Simulation summary

crystal  system  method  d(P–Ge) at the TS (bond formed) [angstrom]  R(H-H) in the transition-state geometry, new bond [angstrom]  transition-state interatomic distance of the P–H bond broken in the reaction [angstrom]  transition-state interatomic distance of the Ge–H bond broken in the reaction [angstrom]  lower limit of the transition-state imaginary frequency [cm^-1]
Si(001)-(2×1):H  reaction PH3(g) + H* → PH2* + H2(g) (exchange with a surface group; the two bonds swap partners) at a surface Ge atom next to Ge, surface cell area 2.36 nm²  r2SCAN+rVV10  2.76  0.98  1.68  1.87  1160